First-principles data

## C9H10ClNO (space group P-1)
r2SCAN+rVV10 results
elastic tensor component C45: 2.9 GPa
elastic tensor component C46: -2.5 GPa
elastic tensor component C56: -1.3 GPa

## Na2WTe4O12 (space group C2/c)
r2SCAN results
mean Na Bader volume: 8.5 Å³
mean W Bader volume: 9.1 Å³
mean Te Bader volume: 17.0 Å³
mean O Bader volume: 14.9 Å³

## Rb2LuCuCl6 (space group Fm-3m)
r2SCAN + spin-orbit coupling results
SOC-induced valence-band spin splitting: 0.00 meV
VB spin-splitting coefficient α: 0.00 eV Å
conduction-band spin splitting: 0.00 meV
conduction-band spin-splitting coefficient α: 0.00 eV Å

## Ni2Co3Te3O16 (space group Cm)
r2SCAN+U results
energy above the convex hull: 160 meV/atom
theoretical density: 5.68 g/cm^3
ΔE_f with SOC: -1.010 eV/atom